Computed values

compound	space group	case	functional	remark	result
MoSi₂	I4/mmm, No. 139	zinc atom occupying a molybdenum lattice site (Zn_Mo)	LAK + defect scattering theory	not checked against measurements; only the initial slope, as a whole at.% may add far less; may not be converged with the cell's size	direction-averaged residual resistivity per atomic percent in the dilute limit 160 μΩ cm per at.%
wurtzite GaN	P63mc	N on Ga's site, net spin 0 μB at charge +2 and 1 μB at charge +1, in a metastable form at charge +1	HISS	a lower electronic state was found; such values missed their lab check	photon energy of vertical emission on electron capture at charge +2, if radiative 1.74 eV; optical ionization energy (vertical) for electron detrapping from charge +1 3.78 eV; vertical PL energy, valence band hole captured by the defect at q = +1 0.28 eV; vertical photoionisation energy for hole release from charge state +2 2.32 eV
[Ni(NO₃)(H₂O)₅]+ in water	-	octahedral, triplet, ligand bound by 1 O; ligand, in any protonation state: nitrate	B3LYP-D4/C-PCM with 12 explicit outer waters	-	average distance from nickel to the oxygen donor atoms of the ligand 2.148 angstrom; Ni–water bond distance (avg.) 2.088 angstrom; number of solute–outer water hydrogen bonds with the solute as donor 9; no. of H-bonds accepted from outer H₂O 5
TaSi₂	P6₂22, No. 180	substitutional Mg on the Ta site at a stacking fault on the (0001) plane, with a shift of 1/6[2-1-10]	DFT-r2SCAN	not checked against measurements	E_seg at the site nearest the fault plane, negative for binding 0.267 eV; E_seg at the most stable site near the fault, negative for binding 0.093 eV; change in fault energy per 1% of sites, estimated for a dilute random solid solution 5.4 mJ/m²